Formula, Space group, System, Functional, Result
CuAu-ordered InGaSb2, -, -, DFT-r2SCAN, mean atomic volume 32.0 Å^3/atom
YCr(BO3)2, R-3, -, PBEsol with ACBN0's U's, site-averaged ACBN0 Hubbard correction U for the p manifold of the anion with the highest electronegativity 8.2 eV
Rb2TiP2, Ibam, (010) surface, r2SCAN+rVV10, CBM depth below vacuum (semi-local functional) 1.58 eV; VBM depth below vacuum (semi-local functional) 2.22 eV
trigonal molybdenum sulfide selenide, P-3m1, Nb_Mo defect, the study of a defect in HSE06 (with r2SCAN+rVV10's lattice and size correction), "HSE06 defect acceptor level above the VBM 0.25 eV; HSE06 ionization energy of the deepest defect level, measured from the nearer band edge 0.25 eV"
rhombohedral ZnAlAsSe, R3m, -, G0W0 from r2SCAN (with r2SCAN's spin-orbit coupling added), computed Eg^dir (G0W0+SOC) 2.66 eV; computed offset of the smallest direct gap above the band gap in G0W0 with SOC 0.00 eV
monoclinic MnAlCl6(11-2) slab, C2, -, r2SCAN+rVV10, surface formation energy 0.19 J m-2
HfZrIr, Pnma, (001) surface, DFT-r2SCAN, surface formation energy 1.90 J m-2
NiAs-type vanadium phosphide(10-11) slab, -, -, r2SCAN+rVV10, surface formation energy 2.29 J m-2